According to GFN1-xTB (tight binding), rutile TiO2 has a total-energy difference E − E_P63/mmc of -131.4 meV/atom.